Simulation summary

## W2SeS2Te (Cm, no. 8), -1% uniaxial strain along [001]
HSE12s results
theoretical electronic band gap: 0.85 eV

## TiSn3Se8 (P2/m), +3.6% uniaxial strain along [100], other dimensions held
r²SCAN+D3(BJ) results
theoretical electronic band gap: 0.00 eV

## GaNiIr2 (P4/mmm, no. 123)
OFR2 results
theoretical electronic band gap: 0.00 eV

## Cu2GeTe3 (P31m, no. 157)
SOGGA results
theoretical electronic band gap: 0.00 eV

## AlGa3N3Sb (Cm, no. 8), -1.2% biaxial strain in the (001) plane
BEEF-vdW results
theoretical electronic band gap: 0.00 eV

## BiSb3S4Te2 (Cm, no. 8), -2% uniaxial strain along [010]
HSE06+D3(BJ) results
theoretical electronic band gap: 0.92 eV

## LuYF2Cl4 (C2, no. 5)
DD-r²SCANH results
theoretical electronic band gap: 7.85 eV

## vacancy-ordered double perovskite Cs2GeCl6 (Fm-3m)
CAM-B3LYP results
theoretical electronic band gap: 6.67 eV

## CsRbAsBr5 (Imm2)
M06-SX results
theoretical electronic band gap: 3.67 eV

## BiAuSr2O6 (C2/m, no. 12), +0.8% biaxial strain in the (010) plane
optB86b-vdW results
theoretical electronic band gap: 1.44 eV

## Cr4W3Nb2 (P-3m1, no. 164)
PBEsol results
theoretical electronic band gap: 0.00 eV

## Rb2Cs2TeHI (Imm2, no. 44)
rMGGAC results
theoretical electronic band gap: 3.12 eV